{"compound": "CrTiCN", "space_group": "P4/mmm", "method": "DFT (LDA)", "density of states within about 0.2 eV of the Fermi level [states/eV per atom]": 0.712, "mean Fermi velocity [10⁵ m/s]": 3.162, "largest spin moment on one atom [μB]": 0.000}
{"compound": "NbPF", "space_group": "Cmmm", "method": "PET-MAD-S 1.6 (machine-learned potential)", "lowest optical phonon at the zone centre (negative if imaginary) [cm⁻¹]": 30.27}
{"compound": "AlBP2", "space_group": "Amm2", "method": "r2SCAN+rVV10", "remark": "doubtful: it includes the strain energy of another functional's geometry", "energy of formation [eV per atom]": 0.10}
{"compound": "AsGaInSb", "space_group": "Pmm2", "system": "-1.5% biaxial strain in the (001) plane", "method": "LAK", "volume [Å³ per atom]": 29.9}